PdSe [P63/mmc] by rVV10 -> density of states within about 0.2 eV of the Fermi level 0.520 states/eV per atom, energy relative to the R-3m structure -49.40 meV/atom
Cu₃FeC₆N₆ [P-31m] by PBEsol -> mean distance to the nearest neighbour 1.331 Å, mean distance from the Cu site to its 2 nearest neighbours 1.778 Å
Cu₅Ge [R32], +0.75% uniaxial strain along [11-20] by r2SCAN -> lattice constant a 4.450 Å, lattice constant c 12.56 Å, density 8.979 g/cm³, mean distance to the nearest neighbour 2.559 Å, shortest distance from Cu to its first shell of neighbours 2.554 Å, longest distance from Cu to its first shell of neighbours 2.589 Å
Al₃GaNAs₃ [P3m1] by PET-OMAD-S (machine-learned potential) -> formation energy -0.37 eV/atom
NbHfLaO₆ [P312] by r2SCAN (remark: doubtful) -> hole mass (harmonic mean over directions) 1.962 m_e
VSe [P6₃/mmc], -2% biaxial strain in the (0001) plane by r2SCAN (remark: not the ground state) -> net magnetic moment 1.50 μB/atom
AlHgZr₂ [Cmmm] by r2SCAN -> formation energy -0.36 eV/atom
Sc₈AsP₃S₄ [R-3m] by r²SCAN+SOC -> volume 18.5 Å³/atom
Ge₂S₅ [C2/m] by HSE06 -> computed band gap 1.87 eV
ZnMg₂CdS₄ [P3m1] by optPBE-vdW -> computed smallest direct gap 1.839 eV
Rh2Ga2Ge [P-3m1] by MACE-MPA-0 (machine-learned potential) -> bulk modulus 142 GPa
Au₅Mn [Pmmn], +1.2% biaxial strain in the (100) plane by r2SCAN -> net magnetic moment 0.74 μB/atom
CsRbHgTe [P4222] by PBEsol -> volume 40.4 Å³/atom
AuK₄RbAs₂ [R-3m] by AM05 (remark: doubtful: it includes the strain energy of another functional's geometry) -> formation energy -0.45 eV/atom
GeSi5 [P-3m1], -1% uniaxial strain along [0001] by CHGNet 0.3.0 (machine-learned potential) -> energy relative to the unstrained cell 0.542 meV/atom, uniaxial stress, positive in tension -0.811 GPa
Sn₅In₇ [Pmm2] by vdW-DF3-opt1 (remark: doubtful) -> density of states within about 0.4 eV of the Fermi level 0.447 states/eV per atom
Al₅LiIr₆ [Cmmm], +0.5% uniaxial strain along [001] by LDA -> density of states within about 0.4 eV of the Fermi level 0.208 states/eV per atom
Nb₄Hf₃N₇ [R-3m], at 6 GPa by r2SCAN -> computed band gap 0.00 eV
HfTiNi2Si2 [R3m], -1.5% biaxial strain in the (0001) plane by PBEsol -> mean electron effective mass 0.72 m_e
Ga3BP4 [I-42m], I-42m order by PET-OMAD-S (machine-learned potential) -> longitudinal speed of sound in a polycrystal 6.447 km/s, transverse speed of sound in a polycrystal 3.704 km/s, elastic Debye temperature 471.4 K
BiLaO₃ [P-3m1], on the lattice of YBiO3 by rSCAN -> computed smallest direct gap 3.105 eV
Zn₂BaAs₂ [P-3m1] by PET-OMAD-S (machine-learned potential) -> shear modulus (Hill average) 29.97 GPa, Young's modulus (Hill average) 75.40 GPa, elastic constant C11 99.11 GPa, elastic constant C12 22.37 GPa, elastic constant C13 30.52 GPa, elastic constant C33 102.8 GPa
Ga₅IrNb [P4/mmm] by r2SCAN -> volume 16.3 Å³/atom
ilmenite SnCdO₃ [R-3], +2% uniaxial strain along [11-20], other dimensions held by DD-RSH-CAM -> computed band gap 3.86 eV; vs experiment: unstrained SnCdO3 (ilmenite, R-3): band gap = 3.07 eV